Simulation summary

Sr2Bi2O2S3 [C2/m] by DFT-r2SCAN → volume 22.9 Å³/atom
BeZnSi2P4 [I-4] by DFT-r2SCAN → highest polar longitudinal frequency 575 cm-1
SrY2Si2S8 [Cc], holes in the valence band by HSE06 with spin–orbit coupling (remark: The holes are so heavy that they may hop rather than move in bands, which the calculation assumes) → Seebeck coefficient at 600 K (doping 1e+18 per cm³) 741 μV/K, Seebeck coefficient at 600 K (doping 1e+19 per cm³) 543 μV/K, Seebeck coefficient at 600 K (doping 1e+20 per cm³) 344 μV/K, Seebeck coefficient at 600 K (doping 1e+21 per cm³) 146 μV/K
RbV5S8 [Cm] by DFT-r2SCAN → mean phonon frequency 231 cm-1, Debye temperature of the mean phonon frequency 442 K, widest phonon gap 0 cm-1, zero point energy 42.9 meV/atom, isochoric specific heat at 298 K 0.522 J/(g K)
Ba2YCr3O7 [Pmmm], at 300 K by r2SCAN+U → frequency below which heat is carried (50%) 74 cm-1, frequency below which heat is carried (90%) 334 cm-1
MgPt5As [P4/mmm] by DFT-r2SCAN → resistivity at 300 K (a) 15 μΩ cm, resistivity at 300 K (c) 16 μΩ cm
Rh2P [Fm-3m] by DFT-r2SCAN → plasma energy 6.9 eV, root mean square Fermi speed 0.91 ×10⁶ m/s, coupling weighted logarithmic mean phonon energy 20 meV, coupling weighted root mean square phonon energy 27 meV, lambda times mean square phonon energy 130 meV², phonon energy below which half of lambda lies 19 meV
CuAsS2 [Pnma], holes in the valence band by r2SCAN with spin–orbit coupling (remark: The undoped crystal's own electrons and holes change the coefficient by 10 μV/K or more up to 10¹⁹ per cm³ at 600 K and up to 10²⁰ at 900 K, and the second set's often at heavier doping and lower temperature too. Those values, of which some even have their sign reversed, hang on the gap, and on giving electrons and holes the same relaxation time. r2SCAN usually makes a gap too narrow. HSE06 gives these bands a gap of 1.15 eV) → Seebeck coefficient at 300 K (doping 1e+18 per cm³) 546 μV/K, Seebeck coefficient at 300 K (doping 1e+19 per cm³) 348 μV/K, Seebeck coefficient at 300 K (doping 1e+20 per cm³) 154 μV/K, Seebeck coefficient at 300 K (doping 1e+21 per cm³) 69 μV/K